| Crystal | Space group | System | Theory | Result |
|---|---|---|---|---|
| tetragonal CrNi$_{6}$Pb | P4/mmm | - | MACE-MPA-0 (machine-learned potential) | stiffness matrix element C44 76.08 GPa; polycrystalline Poisson's ratio ν (Hill average) 0.309; longitudinal wave velocity of the polycrystalline aggregate 5.032 km/s; v$_{t}$ (polycrystal) 2.647 km/s; Debye temperature from elastic constants 379.8 K |
| hexagonal Ti$_{4}$CdSb | P$\bar{6}$m2 | - | SevenNet-l3i5 (machine-learned potential) | stiffness matrix element C44 17.21 GPa; polycrystalline Poisson's ratio ν (Hill average) 0.394; longitudinal wave velocity of the polycrystalline aggregate 4.891 km/s; v$_{t}$ (polycrystal) 2.045 km/s; Debye temperature from elastic constants 263.3 K |
| trigonal Pr$_{2}$O$_{2}$Te | P$\bar{3}$m1 | - | MACE-MPA-0 (machine-learned potential) | stiffness matrix element C44 44.78 GPa; polycrystalline Poisson's ratio ν (Hill average) 0.285; longitudinal wave velocity of the polycrystalline aggregate 4.411 km/s; v$_{t}$ (polycrystal) 2.417 km/s; Debye temperature from elastic constants 285.6 K |
| AgCu7 | R-3m | - | SevenNet-l3i5 (machine-learned potential) | stiffness matrix element C44 31.72 GPa; polycrystalline Poisson's ratio ν (Hill average) 0.376; longitudinal wave velocity of the polycrystalline aggregate 4.492 km/s; v$_{t}$ (polycrystal) 2.005 km/s; Debye temperature from elastic constants 288.4 K |
| 1T-TiS$_{2}$ | P$\bar{3}$m1 | - | r2SCAN+D3(BJ) | stiffness matrix element C44 15.51 GPa; polycrystalline Poisson's ratio ν (Hill average) 0.206 |
| trigonal Ga$_{2}$AlAs$_{2}$Bi | P3m1 | lattice parameters set to Ga$_{2}$AlAs$_{2}$Sb values | r2SCAN | stiffness matrix element C44 27.89 GPa; polycrystalline Poisson's ratio ν (Hill average) 0.278; longitudinal wave velocity of the polycrystalline aggregate 4.467 km/s; v$_{t}$ (polycrystal) 2.478 km/s; Debye temperature from elastic constants 281.4 K |
| Sc3Pd2Cu | P-3m1 | - | MACE-MPA-0 (machine-learned potential) | stiffness matrix element C44 34.27 GPa; polycrystalline Poisson's ratio ν (Hill average) 0.321; longitudinal wave velocity of the polycrystalline aggregate 4.663 km/s; v$_{t}$ (polycrystal) 2.394 km/s; Debye temperature from elastic constants 305.0 K |
| cubic MgPo | F$\bar{4}$3m | - | PBEsol | stiffness matrix element C44 13.37 GPa; polycrystalline Poisson's ratio ν (Hill average) 0.361; longitudinal wave velocity of the polycrystalline aggregate 2.872 km/s; v$_{t}$ (polycrystal) 1.338 km/s; Debye temperature from elastic constants 135.3 K |